DFT results

OH/H-terminated Si(100)-(2×1) (one of each per dimer, all OH on the same side of the dimer row), band of the symmetric Mo-O stretch of O bonded to Mo (one mode per cell) at the reacting site after the step O-H* + MoO2Cl2 → O-MoO2Cl* + HCl, cell area 1.2 nm²; r2SCAN+rVV10 (remark: the product may have lower forms); ω_harm 1013 cm^-1; harmonic band position after H → D exchange 1013 cm^-1